DFT results

formula & space group & functional & remark & heat of formation [eV atom⁻¹] \\
\hline
PtTe & P63/mmc & DFT-r2SCAN & - & -0.19 \\
BaIn$_{6}$Si$_{2}$ & P4/mmm & AM05 & doubtful: it includes the strain energy of another functional's geometry & -0.09 \\
MgCd$_{2}$HgSTe$_{3}$ & Pm & DFT-PBEsol & - & -0.45 \\
Au$_{3}$AsS$_{4}$ & Pmn2$_{1}$ & DFT-r2SCAN & - & -0.01 \\